Computed values

clean W(110), one impact of a neutral 35 eV Ar atom, at normal incidence, aiming point 0.1 Å from the highest W atom, line of incidence 0.10 Å from surface W and 1.48 Å from W at a depth of 2.1 Å, substrate at 0 K, depths relative to the highest substrate atom, positive into the substrate; r2SCAN molecular dynamics (remark: one trajectory, not a mean); projectile depth at 1 fs: -4.27 Å; projectile depth at 6 fs: -3.62 Å; projectile depth at 11 fs: -2.97 Å; projectile depth at 16 fs: -2.32 Å; projectile depth at 21.3 fs: -1.68 Å; projectile depth at 26.1 fs: -1.36 Å
initially bare Si(100), with buckled dimers (p(2×2)), after adding 13.5 F per nm², one impact of a neutral 25 eV Ar atom, incident along the normal, aimed at a point 0.1 Å from the middle of the widest gap between the top atoms, on a line that passes 1.44 Å from F 0.5 Å below the top and 0.89 Å from Si 3.5 Å below the top, slab at 0 K, depths below the host's highest atom, negative above it; r2SCAN molecular dynamics (remark: one trajectory, not a mean); projectile depth at 38.7 fs: 0.85 Å; projectile depth at 46.1 fs: 1.45 Å; projectile depth at 55.5 fs: 2.03 Å; projectile depth at 181.6 fs: 2.73 Å; projectile depth at 358.5 fs: 1.51 Å; projectile depth at 469.5 fs: -0.06 Å